Computed values

orthorhombic Si2N2O, Ag diffusing interstitially, q = 0, unpaired electrons: 1
functional: HSE06 hybrid DFT
migration barrier (along [0 0 1]): 0.47 eV

tetragonal SnO, Zn diffusing interstitially, q = +2
functional: HSE06 hybrid DFT
migration barrier (within the (0 0 1) plane): 0.61 eV

zinc-blende BN, Ga diffusing interstitially, q = +1
functional: HSE06 hybrid DFT
remark: this method missed its lab check
migration barrier (in all three dimensions): 5.46 eV

bixbyite In2O3, Au diffusing interstitially, q = +3
functional: HSE06 hybrid DFT
migration barrier (in all three dimensions): 1.66 eV

Ni (space group Fm-3m), Co migration by the vacancy mechanism, fcc, on Ni's site, paired with a vacancy of Ni
functional: r2SCAN meta-GGA
migration barrier (in all three dimensions): 1.24 eV
top of the highest hop in which the guest moves: 1.15 eV
activation energy of diffusion: 2.75 eV
vacancy formation energy: 1.52 eV
solute-vacancy binding energy (positive if they attract): 0.01 eV
measured: Ni (Fm-3m): activation energy of diffusion 68.3 kcal/mol (for Co)

Ba2Mn2OSe2F2 (space group I4/mmm, no. 139), migration of the F vacancy, ion charge: -1, path: the easiest
functional: r2SCAN on a learned potential's paths
migration barrier: 0.48 eV

zinc-blende GaAs, H diffusing interstitially, q = -1
functional: HSE06 hybrid DFT
migration barrier (in all three dimensions): 0.98 eV

rutile GeO2, Mo diffusing interstitially, q = +5, unpaired electrons: 1
functional: r2SCAN meta-GGA
remark: r2SCAN's barrier changed by +0.49 eV from the smaller supercell to the larger, so it may not be converged in the cell's size
migration barrier (along [0 1 0]): 2.56 eV
upper bound on the migration barrier (within the (0 0 1) plane): 2.68 eV
upper bound on the migration barrier (in all three dimensions): 2.94 eV

SiC, Zn migration by the interstitial mechanism, 4H, charge 0
functional: RPA+ on HSE06's orbitals
remark: HSE06's own value at that k-point differs by 0.41 eV from that with the cell's usual sampling, so the defect's levels disperse or its state differs; this method missed its lab check
migration barrier (within the (0 0 1) plane): 0.72 eV

β-Ga2O3, migration of the Al_{Ga}–V_{Ga} pair, q = -3
functional: RPA+ on HSE06's orbitals
remark: r2SCAN's barrier changed by -0.31 eV from the smaller supercell to the larger, so it may not be converged in the cell's size; r2SCAN's value in the smaller cell, where this and the later corrections are taken, differs from the larger cell's by 0.31 eV; this method missed its lab check
migration barrier (along [0 1 0]): 2.18 eV

wurtzite AlN, migration of the Y_{Al}–V_{Al} pair, q = -3
functional: r2SCAN meta-GGA
migration barrier (within the (0 0 1) plane): 2.86 eV
top of the highest hop in which the guest moves: 0.65 eV
upper bound on the migration barrier (in all three dimensions): 3.02 eV

delafossite LaCuO2 (space group R-3m, no. 166), Cu diffusing interstitially, ion charge: 1, path: the easiest
functional: HSE06 on a learned potential's paths
migration barrier: 0.60 eV

MgO (space group Fm-3m), Pt migration by the interstitial mechanism, rock-salt, charge +2
functional: HSE06 hybrid DFT
migration barrier (in all three dimensions): 0.98 eV

GaSb (space group F-43m), Zr migration by the interstitial mechanism, zinc-blende, charge +2, unpaired electrons: 2
functional: r2SCAN meta-GGA
remark: If the spin changes on the way, to 0 unpaired electrons, the barrier in r2SCAN could be as low as 1.59 eV
migration barrier (in all three dimensions): 1.71 eV

diamond-cubic Si, migration of the Se_{Si}–V_{Si} pair, q = 0, unpaired electrons: 2
functional: RPA+ on HSE06's orbitals
remark: If the spin changes on the way, to 0 unpaired electrons, the barrier in r2SCAN could be as low as 2.00 eV; If the spin changes on the way, to 0 unpaired electrons, the barrier in HSE06 could be as low as 2.01 eV; HSE06's own value at that k-point differs by 0.33 eV from that with the cell's usual sampling, so the defect's levels disperse or its state differs; The program warned of gap_may_close and lost_moment; this method missed its lab check
migration barrier (in all three dimensions): 2.09 eV

Y2O3 (space group Ia-3), S migration by the interstitial mechanism, bixbyite, charge +2
functional: r2SCAN meta-GGA
migration barrier (in all three dimensions): 1.25 eV

C54 TiSi2, migration of the Ge_{Ti}–V_{Ti} pair
functional: r2SCAN meta-GGA
migration barrier (along [1 0 -1]): 3.21 eV
upper bound on the migration barrier (in all three dimensions): 3.85 eV

polar orthorhombic HfO2, Ru diffusing interstitially, q = +2
functional: r2SCAN meta-GGA
remark: this method missed its lab check
migration barrier (along [0 0 1]): 3.60 eV

wurtzite GaN, Ag diffusing interstitially, q = +1
functional: r2SCAN meta-GGA
migration barrier (within the (0 0 1) plane): 0.31 eV
upper bound on the migration barrier (in all three dimensions): 0.97 eV

Ga4As3N (space group P-43m), N migration by the interstitial mechanism, path: the easiest
functional: r2SCAN on a learned potential's paths
migration barrier: 1.71 eV

Ge, K migration by the interstitial mechanism, diamond-cubic, charge +1
functional: RPA+ on HSE06's orbitals
remark: The program warned of gap_may_close
migration barrier (in all three dimensions): 1.40 eV

zinc-blende ZnS, O diffusing interstitially, q = 0
functional: RPA+ on r2SCAN's orbitals
remark: this method missed its lab check
migration barrier (in all three dimensions): 1.47 eV

YF3 (space group Pnma), Ni migration by the interstitial mechanism, orthorhombic, charge +2, unpaired electrons: 2
functional: HSE06 hybrid DFT
migration barrier (along [0 1 0]): 1.85 eV

zircon-type ZrSiO4, Ni diffusing interstitially, q = +2, unpaired electrons: 2
functional: HSE06 hybrid DFT
remark: this method missed its lab check
migration barrier (along [0 0 1]): 0.75 eV

diamond-cubic C, As diffusing interstitially, q = +1, unpaired electrons: 2
functional: RPA+ on HSE06's orbitals
remark: If the spin changes on the way, to 0 unpaired electrons, the barrier in r2SCAN could be as low as 7.98 eV; If the spin changes on the way, to 0 unpaired electrons, the barrier in HSE06 could be as low as 7.86 eV; The program warned of lost_moment
migration barrier (in all three dimensions): 8.23 eV

rhombohedral YOF, Mg diffusing interstitially, q = +2
functional: HSE06 hybrid DFT
remark: The lowest form's or the saddle's largest moves, in the smaller cell and then in HSE06, add up to over 0.8 Å, so HSE06's value is less sure
migration barrier (in all three dimensions): 3.15 eV

Sr6ZrO8 (space group Fm-3m), O migration by the vacancy mechanism, charge: -2, path: the easiest
functional: r2SCAN on a learned potential's paths
migration barrier: 2.13 eV

zircon-type HfSiO4, Fe diffusing interstitially, q = +3, unpaired electrons: 5
functional: r2SCAN meta-GGA
remark: this method missed its lab check
migration barrier (along [0 0 1]): 0.34 eV

θ-CuAl2 (space group I4/mcm, no. 140), migration of the Al vacancy, path: the easiest
functional: r2SCAN on a learned potential's paths
migration barrier: 0.60 eV

tetragonal SrTiO3, Ru diffusing interstitially, q = +1, unpaired electrons: 1
functional: RPA+ on r2SCAN's orbitals
remark: The search reached its limit of time before it had tried every likely hop, so a lower path is likelier than usual; The lowest form's or the saddle's largest moves, in the smaller cell and then in HSE06, add up to over 0.8 Å, so HSE06's value is less sure; r2SCAN's gap at that k-point is only 0.22 eV in one structure, and the RPA is unsure at small gaps; r2SCAN's own value at that k-point differs by 0.49 eV from that with the cell's usual sampling, so the defect's levels disperse or its state differs; The program warned of lost_moment; this method missed its lab check
migration barrier (in all three dimensions): 1.83 eV

corundum Al2O3, migration of the N_{O}–V_{O} pair, q = +1
functional: RPA+ on r2SCAN's orbitals
remark: this method missed its lab check
migration barrier (in all three dimensions): 2.78 eV

Si2BAs (space group I-42d, no. 122), As diffusing interstitially, path: the easiest
functional: HSE06 on a learned potential's paths
migration barrier: 0.74 eV